Simulation summary

formula, space group, case, theory, result
wurtzite AlN, P63mc, "C on N's site next to Zn on Al's site, charge -1, spin 1/2, about C3v symmetry, nucleus: Al with 4 N at 1.85 to 1.90 Å, 3.74 Å from the atom with the most spin, mean of 6 alike", HSE06, quadrupole coupling constant CQ(²⁷Al) -3.95 MHz; asymmetry of the EFG tensor 0.38; ∫(ρ↑ − ρ↓) dV over the atom's Voronoi cell -0.001 electrons
corundum (Al2O3), -, "Hf substitutional on Al adjacent to a Ge substitutional on Al, charge -1, spin 1/2, about C3 symmetry, nucleus: Al with 6 O at 1.85 to 1.98 Å, 4.73 Å from the atom with the most spin, mean of 3 alike", PBEsol on HSE06 geometries, quadrupole coupling constant CQ(²⁷Al) 2.19 MHz; ∫(ρ↑ − ρ↓) dV over the atom's Voronoi cell 0.002 electrons